- diffusion of the interstitial H along the Σ5 (210)[001] symmetric tilt grain boundary in L12 Al3Sc: PBEsol (remark: not checked against measurements) segregation energy from the same defect in bulk Al3Sc (negative if bound) -0.45 eV